Computed values

With LAK on r2SCAN geometries, we obtain for an In atom (bonded to 6 O; 3.74 Å from the defect) at an O vacancy holding one H (charge +1; as H on metal; the missing O was bonded to 3 In; nearest metals In at 1.9 Å, In at 2.0 Å, In at 2.9 Å, In at 3.6 Å and In at 3.7 Å) in am-In2O3 (remark: such values missed their lab check, which had only other elements; a learned potential made the glass) a QCC C_Q for In-115 of 112 MHz.